Computed values

* 3C-silicon carbide, fluorine atom occupying a carbon lattice site, 3C polytype, charge +2, spin 1/2, about C3v symmetry, nucleus: Si with 1 F at 1.82 Å and 3 C at 1.83 Å, 3.54 Å from the atom with the most spin: HSE06 hybrid DFT (remark: probably depends on the cell's size; the isotropic part lacks core polarization) smallest-magnitude principal value of the ²⁹Si hyperfine tensor -1.71 MHz, median-magnitude eigenvalue of A(²⁹Si) -1.71 MHz, ²⁹Si principal hyperfine coupling constant of largest magnitude -18.0 MHz
* beta-silicon nitride, germanium–oxygen complex (Ge_Si–O_N), charge 0, spin 1/2, on the N site with 3 Si at a mean 1.73 Å, about Cs symmetry, nucleus: Si with 4 N at 1.71 to 1.76 Å, 2.78 Å from the atom with the most spin, mean of 2 alike: HSE06 hybrid DFT (remark: this charge is never the stable one; the isotropic part lacks core polarization) smallest-magnitude principal value of the ²⁹Si hyperfine tensor 0.09 MHz, median-magnitude eigenvalue of A(²⁹Si) 0.34 MHz, ²⁹Si principal hyperfine coupling constant of largest magnitude -3.09 MHz
* low quartz (silicon dioxide), magnesium–hydrogen complex (Mg_Si–H_i), charge 0, spin 1/2, about C1 symmetry, nucleus: Si with 4 O at 1.61 Å, 1.61 Å from the atom with the most spin: HSE06 hybrid DFT (remark: the isotropic part lacks core polarization) smallest-magnitude principal value of the ²⁹Si hyperfine tensor 19.2 MHz, median-magnitude eigenvalue of A(²⁹Si) 20.3 MHz, ²⁹Si principal hyperfine coupling constant of largest magnitude 21.6 MHz
* diamond cubic Si (Fd-3m), Sb on Si's site next to interstitial C, charge +2, spin 1/2, about Cs symmetry, nucleus: Si with 4 Si at 2.29 to 2.36 Å, 3.39 Å from the atom with the most spin, mean of 2 alike: HSE06 hybrid DFT (remark: the isotropic part lacks core polarization) smallest-magnitude principal value of the ²⁹Si hyperfine tensor -26.4 MHz, median-magnitude eigenvalue of A(²⁹Si) -27.0 MHz, ²⁹Si principal hyperfine coupling constant of largest magnitude -43.8 MHz
* zinc-blende SiGe (F-43m), vacancy of Si next to interstitial H, an ordered alloy, charge -1, spin 1, about C3v symmetry, nucleus: Si with 4 Ge at 2.40 to 2.43 Å, 2.43 Å from the atom with the most spin, mean of 6 alike: HSE06 hybrid DFT (remark: the isotropic part lacks core polarization) smallest-magnitude principal value of the ²⁹Si hyperfine tensor -10.7 MHz, median-magnitude eigenvalue of A(²⁹Si) -11.7 MHz, ²⁹Si principal hyperfine coupling constant of largest magnitude -20.3 MHz
* baddeleyite-type hafnium dioxide, silicon–oxygen complex (Si_Hf–O_i), charge -1, spin 1/2, about C1 symmetry, nucleus: Si with 4 O at 1.63 to 1.66 Å, part of the defect, 3.09 Å from the atom with the most spin: HSE06 hybrid DFT (remark: this charge is never the stable one; the isotropic part lacks core polarization) smallest-magnitude principal value of the ²⁹Si hyperfine tensor 2.25 MHz, median-magnitude eigenvalue of A(²⁹Si) 8.32 MHz, ²⁹Si principal hyperfine coupling constant of largest magnitude 10.1 MHz